Computed values

## Li4SrN2 [I4_1/amd]
HSE06 results
calculated Eg (direct): 2.08 eV

## TlCuSe [P4/nmm]
PBE results
calculated Eg (direct): 0.67 eV

## RbHClF [Cm]
r2SCAN results
calculated Eg (direct): 5.92 eV

## MgTh2N2S2 [R-3m]
r2SCAN results
calculated Eg (direct): 2.27 eV

## BeP2O4F4 [C2/c]
HSE06 results
calculated Eg (direct): 8.38 eV

## Hg3V2O8 [P2_1/c]
r2SCAN results
calculated Eg (direct): 2.92 eV
calculated band gap including spin-orbit coupling: 2.72 eV

## Hg2HfCl6 [C2/m]
HSE06+D3 results
calculated Eg (direct): 3.30 eV
mass density: 4.99 g/cc
energy relative to competing phases: 37 meV atom⁻¹

## TlHCO2 (thallous formate) [C2/c]
HSE06 results
calculated Eg (direct): 4.34 eV

## Pb3SnSe3Br2 [P3m1]
HSE06 results
calculated Eg (direct): 1.12 eV

## Li2AgAs [F-43m]
HSE06 results
calculated Eg (direct): 0.27 eV
mass density: 5.25 g/cc
energy relative to competing phases: 26 meV atom⁻¹

## RbNaSO3 [P-3m1]
HSE06 results
calculated Eg (direct): 6.37 eV

## AgAuI2 [I-42d]
HSE06 results
calculated Eg (direct): 1.52 eV